Simulation summary

Within harmonic transition-state theory on r2SCAN+rVV10//rev-vdW-DF2, Al(CH₃CH(CH₂)CH₃)I* → AlI* + CH₃CH(CH₂)CH₃* on the Al-terminated Al₃Ta(110) surface (remark: the same calculation in rev-vdW-DF2 missed its lab check on barriers) is found to have a log10 of the rate constant of the forward reaction in s⁻¹ at 200 °C of 4.8, a log10 of the rate constant of the forward reaction in s⁻¹ at 300 °C of 6.1 and a log10 of the rate constant of the forward reaction in s⁻¹ at 400 °C of 7.0. the dissociation of MoOI* into MoO* and I* on Si-terminated hexagonal MoSi₂(10-11) was studied in harmonic transition-state theory on r2SCAN+rVV10//rev-vdW-DF2 (remark: the same calculation in rev-vdW-DF2 missed its lab check on barriers), where its log10 of the rate constant of the forward reaction in s⁻¹ at 200 °C equals 3.5, its log10 of the rate constant of the forward reaction in s⁻¹ at 300 °C equals 5.1 and its log10 of the rate constant of the forward reaction in s⁻¹ at 400 °C equals 6.2.